Interstitial Pt in 4H-SiC (space group P63mc) (4H polytype, charge +2, atom: Pt with 3 C at 1.84 to 2.15 Å and 4 Si at 2.19 to 2.55 Å, part of the defect) was studied in PBEsol ΔSCF on r2SCAN geometries (remark: such values missed their lab check, which had only other elements; less sure, as charge may have moved towards the hole), where its Pt 4f core-level binding energy shift relative to interstitial Pt in charge state 0 equals 1.69 eV.